First-principles data

Within r2SCAN, strontium zinc titanium nitride (Sr$_2$Zn$_2$TiN$_4$) in P2$_1$/m, no. 11 is found to have a volume of 15 Å³/atom.
Within r2SCAN+rVV10, NiZnAsBr in R$\bar{3}$m, no. 166 is found to have a volume of 19 Å³/atom.
Within r2SCAN+rVV10, AgCuSF6 in P1 is found to have a volume of 13 Å³/atom.
ordered W$_{4.75}$Mo$_{0.25}$Si in P4mm, no. 99 was studied in r2SCAN, where its volume equals 15 Å³/atom.